Simulation summary

When Tl2PbICl3 [Cm] is calculated with PBEsol, the mean distance from I to its 4 nearest neighbours is 3.378 Å and the mean distance from Cl to its 4 nearest neighbours is 3.044 Å.